Simulation summary

Q: What does LDA give for ZrIr3B [Pm-3m]?
A: The calculated band gap is 0.00 eV.

Q: What does HSEsol give for Cs2 Lu1 Sc1 Se4 [R-3m]?
A: The calculated band gap is 2.25 eV.